First-principles data

We ran r2SCAN+rVV10 on vacancy-compensated Al-doped Pca2₁ ZrO2, Al on 6.25% of cation sites and vacancies on 1.56% of O sites ((001) growth plane, -1% biaxial strain, disorder represented by a single quasi-random Zr30Al2O63 supercell) (remark: not checked against measurements) and found that its εr^S (static, mean) is 28.9, its film k value (static, out-of-plane, fixed strain) is 39.4, its tr(ε∞)/3 is 4.95, its εaa(0) at fixed strain, a being the long axis is 20.9, its static dielectric tensor component ε22 at constant strain is 26.4 and its static dielectric constant parallel to the polarization axis c at constant strain is 39.4.